DFT results

Hf3Co on amorphous HfO2; r²SCAN (remark: a learned potential made the glass; this method failed a lab check: effective work function on HfO₂); effective work function of the metal on the dielectric: 3.505 eV
largely disordered AuLa on amorphous HfSiO4; r²SCAN (remark: a learned potential made the glass; this method failed its lab check); effective work function of the metal on the dielectric: 3.639 eV
largely disordered CdMo on amorphous Al2O3 with 2 O/nm² between them; r²SCAN (remark: a learned potential made the glass; this method failed its lab check); effective work function of the metal on the dielectric: 3.993 eV
crystalline Pd3W on amorphous HfSiO4, with 4.5 O/nm² at the interface; r²SCAN (remark: a learned potential made the glass; this method failed its lab check); effective work function of the metal on the dielectric: 5.646 eV
largely disordered CdPt on amorphous HfSiO4 with 7 O/nm² between them; r²SCAN (remark: a learned potential made the glass; this method failed its lab check); effective work function of the metal on the dielectric: 5.807 eV
crystalline CdNb on amorphous Al2O3; r²SCAN (remark: a learned potential made the glass; this method failed its lab check); effective work function of the metal on the dielectric: 3.939 eV
crystalline Ru3Pt on amorphous ZrO2, with 4.5 O/nm² at the interface; r²SCAN (remark: a learned potential made the glass; this method failed its lab check); effective work function of the metal on the dielectric: 5.336 eV
crystalline Ru3Pt on amorphous HfSiO4; r²SCAN (remark: a learned potential made the glass; this method failed its lab check); effective work function of the metal on the dielectric: 5.300 eV
crystalline Hf3TiN4 on amorphous HfO2; r²SCAN (remark: a learned potential made the glass; this method failed its lab check); effective work function of the metal on the dielectric: 4.565 eV
crystalline ZrAlC2 on amorphous HfSiO4; r²SCAN (remark: a learned potential made the glass; this method failed its lab check); effective work function of the metal on the dielectric: 3.910 eV
crystalline WZrC2 on amorphous ZrO2, with 7 O/nm² at the interface; r²SCAN (remark: a learned potential made the glass; this method failed its lab check); effective work function of the metal on the dielectric: 3.974 eV